dangling bond on a Ge atom back-bonded to two Ge and one Si, near the interface between SiO2 and unstrained Si0.25Ge0.75(001), 0.5 Å into the Si0.25Ge0.75 from interface 2, total charge 0, reaction: Ge• + HF → Ge-F + H / HISS (remark: one path at one site in one model; not checked against measurements) / energy of the final state relative to the initial state 1.44 eV
Ge dangling bond bonded to two Si atoms and one Ge atom near the interface between SiO2 and fully relaxed Si0.75Ge0.25(001), 1.4 Å into the Si0.75Ge0.25 from interface 1, total charge 0, reaction: Ge• + H2O → Ge-OH + H / DFT-HSE06 (remark: one path at one site in one model; the bonds that change differ from those named; the released atom ends up bonded, not free; the products have a lower arrangement; not checked against measurements) / energy of the final state relative to the initial state 0.81 eV
Si_2O≡Si dangling bond near the Si(001)/HfSiO4 interface, 0.7 Å into the Si from interface 1, the upper (001) face of Si against HfSiO4, total charge 0, reaction: among the atoms of Si• + HCl, a step that breaks O-Hf and O-H and forms Si-H and Si-Cl / DFT-HSE06 (remark: one path at one site in one model; the start was held apart, and is no minimum; not checked against measurements) / energy of the final state relative to the initial state -0.79 eV
N(Si)2 dangling-bond defect near the interfaces of Si3N4 with the polar faces of GaN, 2.7 Å into the amorphous Si3N4 from interface 1, the Ga face, (0001), of GaN against Si3N4, total charge 0, reaction: N-H + H′2 → N-H′ + HH′ / DFT-HSE06 (remark: one path at one site in one model; only one step of a longer route, starting from an intermediate; not checked against measurements) / energy of the final state relative to the initial state 0.00 eV